Within PBEsol + dilute-defect thermodynamics, TiAl2 (space group Cmmm) (0.2 at.% excess Ti, with the a axis shorter than b) (remark: the same calculation in r2SCAN missed its lab check on diffusion in compounds; a lower path may exist; may not be converged with the cell's size) is found to have a Q_eff (Ti interstitial, ∥ c, 300 °C), formation plus migration of 4.77 eV.